NbWHSe4 (P-6m2) / r²SCAN / electron effective mass 0.67 m₀